| crystal | symmetry | functional | result | lab value |
|---|---|---|---|---|
| Na$_{2}$PbNpF$_{8}$ | Pmmm | r²SCAN+U | ΔE$_{f}$ -3.3 eV/atom | - |
| Ti$_{2}$CuIn | I4/mmm | r2SCAN | ΔE$_{f}$ -0.2 eV/atom | - |
| CuNpI$_{6}$ | C2/m | r²SCAN+rVV10 | volume 39 A^3/atom | - |
| SrIr$_{3}$B$_{2}$ | P6/mmm | r2SCAN | worst-axis resistivity scaling figure of merit ρ$_{0}$ × λ 23.9 ×10⁻¹⁶ Ω m² | - |
| Sr$_{3}$(AsO$_{4}$)$_{2}$ | R$\bar{3}$m | r2SCAN | principal EFG component V$_{zz}$ at the As site -1.54 ×10²¹ V/m²; electric field gradient asymmetry η at the arsenic nucleus 0.00; As NQCC (absolute value) 11.6 MHz; highest As NQR frequency 5.78 MHz | - |
| Rb$_{3}$Mn$_{2}$S$_{4}$ | C2/c | r²SCAN+rVV10 | ΔE$_{f}$ -1.2 eV/atom | - |
| ScTc$_{2}$O$_{8}$Cl | P$\bar{3}$m1 | r2SCAN | number of 3d electrons per scandium atom in filled states 1.1; band center ε_3d − E$_{VBM}$ of occupied Sc states -3.53 eV; number of 4d electrons per technetium atom in filled states 4.2; band center ε_4d − E$_{VBM}$ of occupied Tc states -5.31 eV; number of 2p electrons per oxygen atom in filled states 4.6; band center ε_2p − E$_{VBM}$ of occupied O states -3.01 eV | - |
| Sr2Au2Sn | Immm | r2SCAN | ε$_{2}$^inter(3 eV) 5.5; ε$_{2}$^inter(5 eV) 5.2 | - |
| KGaSn$_{2}$F$_{8}$ | P$\bar{1}$ | r2SCAN | electron effective mass m* 0.94 m0 | - |
| C$_{3}$H$_{18}$ClLaNO$_{13}$P$_{3}$ | Cc | r²SCAN+rVV10 | La NQCC (absolute value) 26.6 MHz; highest La NQR frequency 5.37 MHz; principal EFG component V$_{zz}$ at the Cl site -2.27 ×10²¹ V/m²; electric field gradient asymmetry η at the chlorine nucleus 0.78; Cl NQCC (absolute value) 4.49 MHz; highest Cl NQR frequency 2.46 MHz | - |
| V2CrMn | P4/mmm | r2SCAN | λ at the reflectance dip 730 nm; reflectivity at the dip 48 % | - |
| Ba$_{3}$As$_{14}$ | P2$_{1}$/c | r²SCAN + SOC | valence-band spin-splitting energy 0.00 meV; valence-band spin-splitting constant 0.00 eV Å; energy separation of the spin-split conduction bands 0.00 meV; k-linear conduction-band spin-splitting coefficient 0.00 eV Å | - |
| Al$_{2}$S$_{3}$ | Cc | r2SCAN | calculated minimum direct band gap 3.53 eV | Al2S3 (α, P61): band gap = 4.1 eV (300 K) |
| Ca$_{3}$UO$_{6}$ | P2$_{1}$/c | r2SCAN | calculated minimum direct band gap with spin-orbit coupling 2.17 eV | - |
| TaF$_{5}$ | Cc | HSE06 | calculated minimum direct band gap 7.92 eV; bandgap calculated with spin–orbit coupling (SOC) 7.73 eV; calculated minimum direct band gap with spin-orbit coupling 7.76 eV | - |
| Eu$_{3}$MnO$_{6}$ | R$\bar{3}$ | r²SCAN+U | plasma energy ħω_p 0.37 eV; √⟨v_F²⟩ 0.31 ×10⁵ m/s; bulk resistivity × electron mean free path 122 ×10⁻¹⁶ Ω m²; minimum plasma energy ħω_p 0.30 eV; max. plasma freq. 0.40 eV; resistivity–mean free path product along the best axis 108 ×10⁻¹⁶ Ω m² | - |